Relaxed structures from a DFT study of C on As's site next to a vacancy of As in GaAs (F-43m)

They can include metastable forms, forms that only their symmetry keeps from distorting, and reference structures, such as a clean host or a free molecule. Many lattices were held, and may come from another functional. Learned potentials proposed many of the starting structures, and made any amorphous part.

A supercell with the defect (30 As, 1 C and 32 Ga atoms), relaxed in r2SCAN:
63
Lattice="0 0 -11.3358 11.3362 0 0 0 -11.3362 0" pbc="T T T"
Ga 2.865 -8.47 -11.288
Ga 3.335 -3.336 -11.31
Ga 8.509 -2.788 -11.316
As 10.057 -1.36 -10.065
As 1.424 -9.945 -9.977
As 1.482 -4.26 -9.966
As 7.062 -4.249 -9.973
As 4.251 -1.472 -9.978
As 7.085 -9.931 -9.931
As 9.93 -7.081 -9.929
As 4.299 -7.015 -9.949
Ga 0.028 -2.794 -8.563
Ga 8.556 -0.008 -8.565
Ga 0.002 -8.524 -8.529
Ga 5.669 -8.495 -8.514
Ga 2.867 -5.677 -8.477
Ga 8.489 -5.659 -8.528
Ga 5.684 -2.852 -8.5
Ga 2.811 -0.026 -8.534
As 4.241 -9.943 -7.078
As 9.921 -9.928 -7.098
As 1.431 -7.101 -7.082
As 7.086 -7.083 -7.088
As 9.934 -4.227 -7.109
As 1.43 -1.433 -7.077
As 7.067 -1.397 -7.093
As 4.257 -4.234 -7.044
Ga 0.02 -11.32 -5.68
Ga 8.49 -8.513 -5.679
Ga 0.019 -5.652 -5.663
Ga 8.444 -2.85 -5.673
Ga 2.848 -8.495 -5.618
Ga 5.676 -5.679 -5.642
Ga 2.839 -2.807 -5.605
Ga 5.593 -0.044 -5.579
As 9.907 -7.063 -4.274
As 9.888 -1.389 -4.277
As 1.411 -9.932 -4.213
As 7.064 -9.935 -4.249
As 4.238 -7.03 -4.183
As 1.514 -4.283 -4.155
As 7.008 -4.222 -4.189
As 4.133 -1.449 -4.03
Ga 11.17 -2.981 -3
Ga 0 -8.456 -2.86
Ga 8.467 -5.669 -2.864
Ga 5.636 -8.522 -2.843
Ga 8.461 -0.01 -2.811
Ga 3.082 -5.49 -2.553
Ga 5.434 -3.055 -2.588
Ga 2.54 -0.063 -2.565
As 4.201 -9.94 -1.392
As 9.931 -9.909 -1.437
As 1.494 -7.06 -1.43
As 7.038 -7.064 -1.423
C 4.312 -4.312 -1.399
As 9.913 -4.264 -1.379
As 7.032 -1.487 -1.432
Ga 0.272 -0.056 -0.342
Ga 5.535 -5.502 -0.21
Ga 8.49 -8.487 -0.004
Ga 0.054 -5.702 -0.016
Ga 5.676 -0.018 -0.025

A supercell with the defect (30 As, 1 C and 32 Ga atoms), relaxed in HSE06:
63
Lattice="0 0 -11.3358 11.3362 0 0 0 -11.3362 0" pbc="T T T"
Ga 2.869 -8.466 -11.287
Ga 3.339 -3.34 -11.307
Ga 8.509 -2.786 -11.313
As 10.065 -1.355 -10.074
As 1.427 -9.946 -9.981
As 1.484 -4.262 -9.966
As 7.062 -4.252 -9.975
As 4.252 -1.474 -9.977
As 7.086 -9.932 -9.931
As 9.93 -7.082 -9.929
As 4.303 -7.012 -9.948
Ga 0.028 -2.793 -8.566
Ga 8.559 -0.01 -8.567
Ga 0.004 -8.527 -8.531
Ga 5.67 -8.498 -8.512
Ga 2.87 -5.678 -8.474
Ga 8.489 -5.661 -8.527
Ga 5.687 -2.852 -8.499
Ga 2.812 -0.026 -8.536
As 4.241 -9.944 -7.077
As 9.922 -9.927 -7.098
As 1.432 -7.104 -7.084
As 7.085 -7.083 -7.087
As 9.934 -4.225 -7.11
As 1.428 -1.431 -7.08
As 7.067 -1.396 -7.092
As 4.257 -4.232 -7.043
Ga 0.021 -11.32 -5.68
Ga 8.491 -8.513 -5.678
Ga 0.02 -5.654 -5.667
Ga 8.444 -2.848 -5.672
Ga 2.847 -8.497 -5.618
Ga 5.675 -5.679 -5.64
Ga 2.84 -2.803 -5.607
Ga 5.589 -0.047 -5.574
As 9.905 -7.059 -4.275
As 9.885 -1.384 -4.278
As 1.409 -9.932 -4.213
As 7.063 -9.934 -4.249
As 4.233 -7.027 -4.182
As 1.518 -4.287 -4.158
As 7.006 -4.218 -4.188
As 4.124 -1.445 -4.022
Ga 11.16 -2.994 -3.014
Ga 11.335 -8.453 -2.862
Ga 8.463 -5.669 -2.863
Ga 5.633 -8.522 -2.842
Ga 8.457 -0.009 -2.808
Ga 5.427 -3.059 -2.585
Ga 2.529 -0.061 -2.553
Ga 3.083 -5.487 -2.545
As 4.199 -9.94 -1.391
As 9.933 -9.909 -1.44
As 1.493 -7.06 -1.431
As 7.038 -7.068 -1.422
C 4.31 -4.311 -1.396
As 9.911 -4.266 -1.375
As 7.028 -1.489 -1.434
Ga 0.287 -0.054 -0.354
Ga 5.534 -5.501 -0.215
Ga 8.493 -8.491 -0.004
Ga 0.055 -5.705 -0.014
Ga 5.677 -0.018 -0.025

A supercell with the defect (30 As, 1 C and 32 Ga atoms), relaxed in PBEsol:
63
Lattice="0 0 -11.3358 11.3362 0 0 0 -11.3362 0" pbc="T T T"
Ga 2.864 -8.469 -11.286
Ga 3.346 -3.348 -11.302
Ga 8.508 -2.789 -11.314
As 10.057 -1.355 -10.07
As 1.416 -9.949 -9.985
As 4.302 -7.012 -9.951
As 1.485 -4.265 -9.963
As 7.058 -4.253 -9.977
As 4.252 -1.473 -9.978
As 7.082 -9.935 -9.932
As 9.93 -7.08 -9.93
Ga 0.027 -2.793 -8.566
Ga 8.555 -0.008 -8.565
Ga 0 -8.525 -8.53
Ga 5.667 -8.498 -8.514
Ga 2.872 -5.678 -8.473
Ga 8.489 -5.659 -8.527
Ga 5.684 -2.855 -8.501
Ga 2.807 -0.027 -8.538
As 4.238 -9.946 -7.079
As 9.921 -9.928 -7.098
As 1.43 -7.101 -7.084
As 7.085 -7.084 -7.088
As 9.935 -4.226 -7.109
As 1.431 -1.436 -7.078
As 7.066 -1.397 -7.095
As 4.258 -4.233 -7.041
Ga 0.021 -11.322 -5.68
Ga 8.491 -8.511 -5.678
Ga 0.021 -5.649 -5.659
Ga 8.446 -2.849 -5.671
Ga 2.848 -8.494 -5.62
Ga 5.677 -5.681 -5.641
Ga 2.839 -2.809 -5.602
Ga 5.592 -0.046 -5.579
As 7.061 -9.932 -4.251
As 9.908 -7.061 -4.273
As 9.887 -1.386 -4.279
As 1.414 -9.934 -4.215
As 4.231 -7.024 -4.181
As 7.007 -4.221 -4.187
As 1.517 -4.284 -4.146
As 4.138 -1.452 -4.027
Ga 11.193 -2.951 -2.977
Ga 0.001 -8.458 -2.86
Ga 8.471 -5.663 -2.863
Ga 5.631 -8.521 -2.846
Ga 8.458 -0.009 -2.814
Ga 5.432 -3.067 -2.583
Ga 2.544 -0.069 -2.573
Ga 3.084 -5.485 -2.545
As 4.196 -9.941 -1.394
As 9.926 -9.908 -1.436
As 1.496 -7.06 -1.433
As 7.036 -7.063 -1.424
C 4.312 -4.314 -1.399
As 9.917 -4.259 -1.376
As 7.029 -1.494 -1.439
Ga 0.266 -0.063 -0.351
Ga 5.53 -5.499 -0.218
Ga 8.487 -8.486 -0.002
Ga 0.055 -5.703 -0.017
Ga 5.676 -0.022 -0.031

A supercell with the defect (30 As, 1 C and 32 Ga atoms), relaxed in RPBE:
63
Lattice="0 0 -11.3358 11.3362 0 0 0 -11.3362 0" pbc="T T T"
Ga 2.862 -8.477 -11.284
Ga 3.32 -3.319 -11.326
Ga 8.508 -2.79 -11.308
As 10.072 -1.352 -10.085
As 1.4 -9.97 -10.006
As 4.302 -7.014 -9.952
As 1.475 -4.251 -9.974
As 7.053 -4.254 -9.975
As 4.237 -1.457 -9.989
As 7.083 -9.936 -9.934
As 9.93 -7.073 -9.928
Ga 0.023 -2.789 -8.566
Ga 8.562 -0.01 -8.572
Ga 5.665 -8.501 -8.514
Ga 11.332 -8.532 -8.54
Ga 2.864 -5.674 -8.481
Ga 8.486 -5.654 -8.524
Ga 5.674 -2.845 -8.509
Ga 2.796 -0.023 -8.539
As 4.238 -9.951 -7.08
As 9.922 -9.93 -7.097
As 1.429 -7.109 -7.085
As 7.085 -7.085 -7.089
As 9.936 -4.221 -7.105
As 1.429 -1.439 -7.072
As 7.068 -1.396 -7.095
As 4.255 -4.231 -7.044
Ga 0.026 -11.315 -5.675
Ga 8.49 -8.513 -5.678
Ga 0.022 -5.644 -5.657
Ga 8.454 -2.844 -5.663
Ga 2.852 -8.501 -5.616
Ga 5.678 -5.678 -5.645
Ga 2.841 -2.812 -5.597
Ga 5.584 -0.051 -5.572
As 9.909 -7.062 -4.272
As 9.899 -1.379 -4.266
As 1.43 -9.95 -4.197
As 7.062 -9.935 -4.25
As 4.226 -7.018 -4.184
As 7.007 -4.213 -4.187
As 1.514 -4.279 -4.135
As 4.126 -1.451 -4.011
Ga 0 -8.467 -2.861
Ga 5.623 -8.523 -2.851
Ga 8.477 -5.655 -2.863
Ga 11.246 -2.89 -2.924
Ga 8.465 -0.002 -2.805
Ga 5.431 -3.062 -2.587
Ga 3.077 -5.484 -2.548
Ga 2.497 -0.125 -2.527
As 4.18 -9.955 -1.405
As 9.95 -9.927 -1.419
As 1.495 -7.066 -1.437
As 7.04 -7.068 -1.423
C 4.306 -4.309 -1.403
As 9.926 -4.245 -1.377
As 7.032 -1.495 -1.443
Ga 0.316 -0.13 -0.406
Ga 5.528 -5.5 -0.219
Ga 8.498 -8.492 0
Ga 0.054 -5.702 -0.024
Ga 5.676 -0.016 -0.041
